DFT results

hybrid DFT (HSE06) gives the C_N–O_N pair in aluminum nitride (AlN) (charge +1, spin 1/2, about C1 symmetry, nucleus: N with 4 Al at 1.89 to 1.91 Å, 3.0 Å from the atom with the most spin) a smallest-magnitude principal value of the ¹⁴N hyperfine tensor of 3.80 MHz, a nitrogen-14 hyperfine interaction tensor eigenvalue with the middle absolute value of 3.87 MHz, a ¹⁴N HFC tensor principal value of greatest magnitude of 14.5 MHz and a core-polarization correction to the ¹⁴N Fermi-contact hyperfine coupling of -3.40 MHz.
RPBE on r2SCAN geometries gives dissolved Sb in RuTi (Pm-3m) (rich limits set by the pure elements or spontaneous vacancies, ignoring other compounds) (remark: the same calculation in r2SCAN missed its lab check; this route is in doubt) an equilibrium activation energy for diffusion by the Ru vacancy mechanism, relative to its most stable site (Ru-rich limit) of 8.71 eV and an equilibrium activation energy for diffusion by the Ru vacancy mechanism, relative to its most stable site (Ti-rich limit) of 4.71 eV.
hybrid DFT (HSE06) gives Y on Al's site next to Zn on Al's site in alpha-Al2O3 (R-3c) (charge 0, spin 1/2, about C1 symmetry, nucleus: O with 4 Al at 1.86 to 2.00 Å, 2.48 Å from the atom with the most spin) a ¹⁷O isotropic hyperfine coupling constant of -12.6 MHz, an anisotropic ¹⁷O hyperfine coupling constant b (A∥ = a + 2b) of -14.3 MHz, a ∫(ρ↑ − ρ↓) dV over the atom's Voronoi cell of 0.080 electrons, a l = 0 projected spin population in the atom's PAW sphere of 0.002 electrons and a spin-up minus spin-down p occupation in the atom's PAW sphere of 0.071 electrons.
DFT (r2SCAN) gives an In atom (bonded to 6 O; 2.52 Å from the defect) at interstitial H (charge -1; as a hydroxyl; nearest metals In at 2.3 Å, Zn at 2.5 Å, In at 2.5 Å, In at 2.7 Å and Zn at 3.0 Å) in amorphous indium gallium zinc oxide with an atomic ratio of In:Ga:Zn = 5:1:3 (remark: such values missed their lab check, which had only other elements; a learned potential made the glass; metals trap two of the electrons, and in HSE06 such forms are almost never as stable as charge +1; includes a lasting rearrangement of the glass) an indium-115 quadrupolar coupling C_Q of 194 MHz and an EFG asymmetry parameter η of 0.86.